compound; space group; system; theory; remark; result
Ra2LaMoO6; I4/mmm; sulfur incorporated on the oxygen sublattice (S_O), 1-in-18 replacement; DFT (r2SCAN); -; "length of lattice vector a 6.277 Å; c lattice constant 8.683 Å; average distance from the impurity site to its closest neighbour 2.325 Å; volume change per atom 4.049 %"
Ag2PdF4; -; (010) thin film, ~9 Å thick, indexed on the ordered crystal's axes; DFT (LDA); -; computed direct band gap 1.287 eV
Pd3Pt3Pb14; R3m; -; DFT-PBEsol; -; computed band gap 0.00 eV
MgLa2(1 0 0) slab; Cmcm; 3.8 Å thick layer; hybrid DFT (HSE06); doubtful; density of states N(E) averaged over approximately E_F ± 0.2 eV 1.011 states/eV per atom